{"compound": "K3SbS3", "space_group": "P213, #198", "method": "diffusion Monte Carlo on cohesion (with LDA's fixed nodes)", "cohesive energy by diffusion Monte Carlo [eV per atom]": 3.22}